Simulation summary

Compound  Symmetry  Case  Method  Remark  Result
a-SiO2 (4.1 OH/nm²)  -  band of the twist of CH2 bonded to C and Si (mixed with the rock of CH3 bonded to C; the lower in wavenumber of 2 such; one mode per cell) at the reacting site after the step O-H* + O-Si(nPr)Cl2* → (O)2Si(nPr)Cl* + HCl (earlier: Si(nPr)Cl3 binds at O-H and loses Cl as HCl), 1.5 nm² per periodic cell  r²SCAN+rVV10  one small patch, and a learned potential made the glass; the product may have lower forms  band composition (share of the assigned motion) 46 %
HfO2  Pca21  titanium-fluorine pair (TiHf–FO), charge +2, spin 1/2, on the O site with 3 Hf at a mean 2.10 Å, about C1 symmetry, nucleus: Hf with 7 O at 2.02 to 2.33 Å, 2.33 Å from the atom with the most spin  DD-PBE0 on HSE06 geometries  hardly checked against measurements for such a metal; the electron may be partly the host's own; the isotropic part lacks core polarization  isotropic hyperfine coupling constant of ¹⁷⁷Hf -6.79 MHz; ¹⁷⁷Hf dipolar HFC A_dip (A∥ = A_iso + 2A_dip) 0.37 MHz
Si-I  -  copper interstitial (Cu_i), uncharged, spin magnetic moment 1 μ_B  GGA-PBEsol  sensitive to a small gap between the defect's levels  isotropic on-site force constant of Cu 2.9 eV/Å²